[r2SCAN+rVV10] In1 Te6 Zr3 (P-31m, trigonal): net spin moment = 0.0 μB/atom
[r2SCAN meta-GGA] Ag4Au9Ga2 (P31m): net spin moment = 0.0 μB/atom
[r2SCAN+U] MgV2Si4O10(OH)F (P1): net spin moment = 0.0 μB/atom
[r2SCAN meta-GGA] tellurium(VI) oxide (R-3m, rhombohedral): net spin moment = 0.0 μB/atom